Computed values

According to AM05, lanthanum vanadite in R-3c (shear strain of +4.5% between the [11-20] and [1-100] directions) has a magnetic moment of 0.40 μB/atom. At the DFT-PBEsol level, Sr3Ru2O7 in I4/mmm (-1.5% uniaxial strain along [110]) (remark: doubtful) shows a magnetic moment of 0.15 μB/atom. According to DFT (LDA), Co4 Fe2 Mn1 Ni5 in Pmm2 (biaxially strained by +1.6% in the (001) plane) has a magnetic moment of 1.41 μB/atom. At the DFT-PBE level, Ga1 I1 Mn1 Se2 in P2/m (remark: not the ground state) shows a magnetic moment of 0.93 μB/atom. According to DFT (LDA), Ba1 Co1 O1 S1 in Cmcm has a magnetic moment of 0.69 μB/atom. According to DFT-PBE, Mn2 N2 Ni3 Pd3 in P4mm has a magnetic moment of 1.01 μB/atom. At the r2SCAN+rVV10 level, Ca2 Mn2 N1 in P4/mmm (biaxially strained by +0.5% in the (001) plane) shows a magnetic moment of 0.00 μB/atom. At the DFT-PBE level, Hf1 Mn12 V3 in Pmm2 shows a magnetic moment of 0.48 μB/atom. As measured, GdN (Fm-3m) at ambient pressure has a saturation moment per atom of 3.3 μB (0 K). At the DFT-PBE level, NaCl-type gadolinium nitride (at 8 gigapascals) shows a magnetic moment of 3.50 μB/atom. At the PBE+U level, Co1 Na1 O8 S2 in Pnnm shows a magnetic moment of 0.17 μB/atom. At the DFT-PBEsol level, Br1 Fe2 P1 in R-3m shows a magnetic moment of 0.49 μB/atom. According to r2SCAN+rVV10, Ag1 Al1 Co1 Cu1 in I-4m2 has a magnetic moment of 0.00 μB/atom.